First-principles data

| Formula | Space group | Case | Theory | Remark | Result |
|---|---|---|---|---|---|
| gas-phase reaction TiF(NMe2)3 → Ti(NMe2)3 + F | - | - | ωB97M-V//PBE0-D3(BJ) | - | bond dissociation enthalpy at 298 K 603.8 kJ/mol; Gibbs energy of reaction at 298 K and 1 bar 562 kJ/mol; Gibbs energy of reaction at 500 K and 1 bar 534 kJ/mol; Gibbs energy of reaction at 700 K and 1 bar 505 kJ/mol |
| C | #227 | substitutional Ni, charge -1, 3 unpaired electrons, no free-carrier scattering, 1e20 defects/cm³ | PBEsol (partly with r2SCAN force constants) + T-matrix and Boltzmann transport | the same calculation in r2SCAN missed its lab check on dopants that give free carriers; leaves out scattering by the defect's spin or reorientation; from a small supercell, whose images affect the defect strongly | lattice thermal conductivity at 300 K (free paths limited by boundaries to 20 nm) 64.6 W/(m K); lattice thermal conductivity at 300 K (free paths limited by boundaries to 100 nm) 175 W/(m K); lattice thermal conductivity at 300 K (free paths limited by boundaries to 1000 nm) 335 W/(m K) |
| gas-phase silyl group transfer between IrCl(CO)3 and Si2H6 producing Ir(SiH3)(CO)3 and SiH3Cl | - | - | ωB97X-D3(BJ) | - | Ir-Cl distance (reacting bond in the first reactant) 2.33 Å; Ir-Cl Mayer bond order (reacting bond in the first reactant) 0.75; Hirshfeld charge on the Ir in the first reactant 0.00 e; Si-Si distance (reacting bond in the second reactant) 2.33 Å; Si-Si Mayer bond order (reacting bond in the second reactant) 0.95; Hirshfeld charge on the Si at the reaction site in the second reactant 0.2 e |
| A-La2O3 | - | interstitial B atom, in the growth that favours it most, with chemical potentials relative to the elements of -0.4 eV for B | r2SCAN with HSE06 band edges | a lower state may be missing; not checked against measurements | formation energy with Fermi level in mid gap -0.18 eV |
| single Rh atom on Se-deficient freestanding monolayer InSe, one Se atom removed from the top surface | - | - | r2SCAN+rVV10 | not checked against measurements; a trap on the path costs more to leave; from below, a trap on the path costs more to leave | barrier to pass through the sheet from where it lands (from above) 1.29 eV; barrier to pass through the sheet from where it lands (from below) 0.02 eV |
| Nb-substituted beta-Ga2O3 (C2/m, Ga-site fraction 2.5%, dopant concentration 9.5×10²⁰ cm⁻³) | - | periodic array of neutral dopants, site beside 6 O, at the undoped r2SCAN lattice, site symmetry m, no spin-orbit coupling | r²SCAN | not checked against measurements; dopant states pin the Fermi level, so the carrier count is an estimate | share of the conduction band edge on Nb 6.1 %; spin splitting of the conduction band edge (minority minus majority) -0.015 eV |
| polar orthorhombic (Pca21) ZrO2 with Si on 6.25% of the cation sites and uncompensated vacancies on 3.12% of the O sites | - | stress-free, one quasi-random Zr30Si2O62 cell, single domain, axis 1 the long one and 3 along the polarization as counted from fluorite | r²SCAN | not checked against measurements | piezoelectric constant e33 -1.22 C/m²; piezoelectric constant e31 -1.33 C/m²; piezoelectric constant e32 -1.13 C/m²; piezoelectric constant e15 -0.16 C/m²; piezoelectric constant e24 0.71 C/m² |
| amorphous Al2O3 with 7.2 OH per 100 Å² of surface | - | reaction O-H* + SiHCl3 → O-SiCl3* + H2, 1.11 nm² cell, gas at 10 Pa | transition-state theory on rev-vdW-DF2//r2SCAN+rVV10 | this method missed its lab check on sticking probabilities; a higher saddle may lie on the way; includes a surface proton's move; one patch of a glass that a learned potential made; other bonds change too; the slab has a lower form; with estimated vibrations | log10 of the rate constant of the reaction from the adsorbed state in s⁻¹ (250 °C) 7.8 |
| amorphous In-Ga-Zn-O (In:Ga:Zn = 1:2:1) | - | O atom (bonded to 2 In and 1 Zn; 2.55 Å from the defect) at interstitial H (charge -1; as a hydroxyl; nearest metals Zn at 2.5 Å, Zn at 2.5 Å, Zn at 2.5 Å, Ga at 3.2 Å and Ga at 3.2 Å) | r²SCAN | such values missed their lab check; a learned potential made the glass; metals trap two of the electrons, and in HSE06 such forms are almost never as stable as charge +1; includes a lasting rearrangement of the glass | quadrupole coupling C_Q of ¹⁷O 5.64 MHz; field-gradient asymmetry η 0.21 |
| gas-phase dissociative attachment (e + Sr(O2CH)2 → O2CH⁻ + Sr(O2CH)) | - | - | r2SCAN-D4//ωB97X-D3(BJ) | not checked against measurements | thermochemical threshold energy at 0 K 2.13 eV |
| Br⁻ + Se channel in DEA to gaseous SeBr | - | - | CCSD(T)//ωB97X-D3(BJ) | not checked against measurements | thermochemical threshold energy at 0 K -1.05 eV |
| hydroxylated m-HfO2(-111) (2.3 terminal OH nm⁻², 2.3 bridging OH nm⁻²) | - | reaction O-MoCl4* + H2O → O-MoCl3(OH)* + HCl (co-reactant's ligand exchange; following O-H* + MoCl5 → O-MoCl4* + HCl; the grafted Mo is bonded to two O of the surface), 1.31 nm² cell | ωB97M-V//r2SCAN+rVV10 | r2SCAN+rVV10 missed its lab check on barriers; a higher saddle may lie on the way; the barrier may be largely the molecule's release from another site | activation barrier (from the adsorbed state) 2.09 eV; transition-state energy (relative to the separated reactants) 0.77 eV; reverse barrier (from the adsorbed products) 0.63 eV |
| non-crystalline In-Zn oxide of metal composition In:Zn = 1:1 | - | O atom (neighbours Zn at 2.00 Å (which has 4 O), Zn at 2.02 Å (4 O), Zn at 2.09 Å (4 O), In at 2.20 Å (6 O); 3.44 Å from the defect) at an O vacancy (charge 0; the missing O was bonded to 1 In and 3 Zn; nearest metals In at 1.7 Å, Zn at 1.7 Å, Zn at 1.7 Å, Zn at 2.6 Å and Zn at 3.3 Å) | r2SCAN with half a core hole | such values missed their lab check; a learned potential made the glass | shift of the onset of the O K-edge absorption (relative to the same atom without the defect) 0.30 eV; shift of the centroid of the O K-edge absorption (relative to the same atom without the defect) -0.14 eV |
| gaseous GeMe2Et | - | name: ethyldimethylgermanium | ωB97X-D3(BJ) | - | zero-point energy 3.768 eV |
| 2H-WSe2 | - | substitutional La on the W site | r2SCAN+rVV10 | the spin is unsure | unpaired electrons (charge 0) 1; unpaired electrons (charge -1) 2; unpaired electrons (charge -2) 1; unpaired electrons (charge -3) 0.0; local moment on the La atom (charge 0, in its PAW sphere) 0.05 μB; local moment on the La atom (charge -1, in its PAW sphere) 0.10 μB |
| Cu2O(100) slab with 5.6 bridge-bonded OH per nm² (native Cu oxide model) | - | reaction O-H* + Mo(C6H6)2 → O-Mo(C6H6)(C6H6·H)*, 1.43 nm² cell | rev-vdW-DF2//r2SCAN+rVV10 | not checked against measurements; a structure isn't fully relaxed | reaction energy (from the separated reactants to the adsorbed products) 0.09 eV |
| vacuum-separated ZrO2 (100) slab containing 6 cation planes and constructed from the non-centrosymmetric orthorhombic structure (space group Pca2_1) | - | polar axis c, with 2 NH3 taken up on each face per 26 Å² cell | r2SCAN+rVV10 | not checked against measurements | polar displacement in the film's middle as a share of the bulk's (along the bulk's direction) 84 %; polar displacement of the cations relative to the anions in the film's middle (in-plane magnitude) 0.243 Å; polar displacement of the cations relative to the anions in the film's middle (out-of-plane magnitude) 0.000 Å |
| amorphous In-Ga-Zn-O (In:Ga:Zn = 3:1:1) | - | O atom (bonded to 4 In; 2.98 Å from the defect) at an O vacancy (charge 0; the missing O was bonded to 3 In; nearest metals In at 1.9 Å, In at 1.9 Å, In at 2.0 Å, Ga at 3.5 Å and In at 3.8 Å) | r²SCAN | not checked against measurements; a learned potential made the glass; with the core hole its sign may differ | initial-state O 1s binding-energy shift (relative to its element's mean in the defect-free film) 0.45 eV; initial-state O 1s binding-energy shift (relative to the same atom without the defect) 0.19 eV |
| YSi | Cmcm | 0.2 at.% excess Y | PBEsol + transition-state theory with r2SCAN vibrations | the same calculation in r2SCAN missed its lab check on diffusion in compounds; a lower path may exist | Arrhenius activation energy at 300 °C of the net-transport (not tracer) diffusivity of Si (along b) 4.19 eV; log10 of the net-transport (not tracer) diffusivity of Si in cm²/s at 100 °C (along b) -57.6; log10 of the net-transport (not tracer) diffusivity of Si in cm²/s at 300 °C (along b) -37.9; log10 of the net-transport (not tracer) diffusivity of Si in cm²/s at 400 °C (along b) -32.4 |
| non-crystalline In-Zn oxide of metal composition In:Zn = 1:3 | - | O atom (bonded to 2 In and 2 Zn; 2.71 Å from the defect) at an O vacancy holding one H (charge -1; as H on metal; the missing O was bonded to 1 In and 3 Zn; nearest metals Zn at 1.5 Å, Zn at 2.0 Å, Zn at 2.1 Å, In at 2.1 Å and In at 3.5 Å) | LAK on r2SCAN geometries | such values missed their lab check; a learned potential made the glass; it may ionize in a larger cell; metals trap two of the electrons, and in HSE06 such forms are almost never as stable as charge +1 | quadrupole coupling C_Q of ¹⁷O -1.47 MHz |
| the reaction IrF6* + B* → IrF5* + BF* on Ir(111) | - | - | r2SCAN+rVV10//rev-vdW-DF2 | this method puts whole depositions too far uphill | reaction energy (each species adsorbed separately) -2.90 eV |
| silanol-terminated SiO2 (α-cristobalite, (101) face) with 4.9 single ≡Si–OH sites per nm² | - | Nb atom (bonded to 5 Cl, and to O of the surface) of intact adsorbed NbCl5, coverage 0.61 per nm² | HSE06 ΔSCF on r2SCAN+rVV10 geometries | not checked against measurements; less sure for a transition metal in a compound | core-level Nb 3d5/2 binding-energy shift (relative to Nb bonded to 5 Cl in gaseous NbCl5) -0.73 eV |
| amorphous Ga-Zn oxide (Ga:Zn = 1:1) | - | Ga atom (bonded to 4 O; 3.74 Å from the defect) at interstitial H (charge -1; as a hydroxyl; nearest metals Zn at 2.3 Å, Ga at 2.3 Å, Ga at 2.5 Å, Ga at 3.2 Å and Zn at 3.3 Å) | r²SCAN | such values missed their lab check; a learned potential made the glass; it may ionize in a larger cell; metals trap two of the electrons, and in HSE06 such forms are almost never as stable as charge +1; includes a lasting rearrangement of the glass | quadrupole coupling C_Q of ⁷¹Ga 21.1 MHz; field-gradient asymmetry η 0.34 |
| bond scission of adsorbed SiHF3 that gives SiF3* and H* on molybdenum (111) | - | - | RPBE//rev-vdW-DF2 | it probably has a faster way to split; no saddle was found on the path; the reactant is unbound in this method, so this means little; the top lies below the separated reactants or products | energy of the proposed path's top above the adsorbed reactant -0.07 eV |
| rutile TiO2 | #136 | substitutional Bi on the Ti site | r²SCAN | - | Bader charge of the Bi atom (defect charge +1) 2.74 e; Bader charge of the Bi atom (defect charge -1) 2.12 e |
| Hf2Pd2In | P4/mbm | r2SCAN structure | r²SCAN | - | mean Fermi velocity 5.26 ×10⁵ m/s |
| HF2⁻-induced splitting of MoO2(OH)-OMoO2OH (MoO3 model cluster) at its Mo–O bond under aqueous conditions | - | 3 further explicit waters, etchant at 1 mol/L, a path on which the metal first binds the new group | r2SCAN-D4/SMD//B3LYP-D4 | this method missed its lab check; includes the metal's uptake of water; the metal may hold too few waters; forms with a further bridge, which can be much lower, were left out | Gibbs energy of the reactant complex relative to the separated reactants (25 °C) -30.9 kJ/mol; Gibbs energy of the first transition state relative to the separated reactants (Mo-F forms and H transfer, 25 °C) -24.7 kJ/mol; Gibbs energy of the first intermediate relative to the separated reactants (with the bond whole and a new group other than water on the metal, 25 °C) -39.5 kJ/mol; Gibbs energy of the second transition state relative to the separated reactants (Mo-F forms and H transfer, 25 °C) -30.7 kJ/mol; Gibbs energy of the second intermediate relative to the separated reactants (with the bond whole and a new group other than water on the metal, 25 °C) -59.1 kJ/mol; Gibbs energy of the product complex relative to the separated reactants (25 °C) -27.8 kJ/mol |
| β-PdCl2 | - | - | RPBE//rev-vdW-DF2 | not checked against measurements; counts from a falsely ferromagnetic state of an element; has imaginary modes | harmonic enthalpy of formation at 298 K (from solid Pd and Cl2 gas at 1 bar) -0.421 eV/atom |
| β-Ga2O3 (C2/m) with F on 2.78% of the O sites (1.6×10²¹ cm⁻³) | - | periodic array of neutral dopants, site beside 3 Ga (1 of them tetrahedral), at the undoped r2SCAN lattice, site symmetry m, no spin-orbit coupling | HSE06 on r2SCAN geometries | this method missed its lab check; another form is close in energy, and other methods may prefer it | rise of the absorption edge (undoped host with as many electrons in rigid bands) 1.395 eV; optical effective mass (undoped host with as many electrons in rigid bands) 0.466 m_e; unscreened plasma energy (undoped host with as many electrons in rigid bands) 2.17 eV |
| monolayer MoS2 with 2.9 H per nm² adsorbed | - | 1.40 nm² cell | r2SCAN+rVV10 | - | mean Bader charge before the modification (surface S bonded to 1 H of the added atoms) -0.66 e; mean Bader charge after the modification (surface S bonded to 1 H of the added atoms) -0.33 e; mean length of the intact back bonds to Mo before the modification (surface S bonded to 1 H of the added atoms) 2.403 Å; mean length of the intact back bonds to Mo after the modification (surface S bonded to 1 H of the added atoms) 2.673 Å |
| amorphous In-Ga-Zn-O (In:Ga:Zn = 2:2:1) | - | In atom (bonded to 5 O at 2.04 to 2.32 Å), defect-free, quenched sample 6 | r2SCAN with semicore states | such values missed their lab check, which had only other elements; a learned potential made the glass | quadrupole coupling C_Q of ¹¹⁵In -171 MHz |
| gas-phase dissociative electron attachment e⁻ + GaMe3 → GaMe2⁻ + CH3 | - | - | CCSD(T)//ωB97X-D3(BJ) | not checked against measurements | thermochemical threshold energy at 0 K 2.22 eV |